Simulation summary

ScFe4Si2 (Pnnm), (100) surface by r2SCAN → surface energy 2.27 J m⁻²
Y2AsO (R-3m) by r2SCAN → V/N 18.9 Å³/atom
La2Pd2O7 (Fd-3m), neutral v_O defect by r2SCAN → vacancy-induced change in total magnetic moment 0.00 μB
YInTe3(10-17) surface (R3m) by r2SCAN+rVV10 (remark: may be polar) → surface energy 0.53 J m⁻²